According to r²SCAN, Pt2Ga [Fm-3m] has a bulk modulus B0 of 192 GPa. According to r²SCAN, Ca6Bi2ON [Fm-3m] has a bulk modulus B0 of 57 GPa. At the r²SCAN level, Ca6As3O2 [I4/mmm] shows a bulk modulus B0 of 60 GPa. According to r²SCAN+U, Al2VO(BO3)2 [R32] has a bulk modulus B0 of 119 GPa.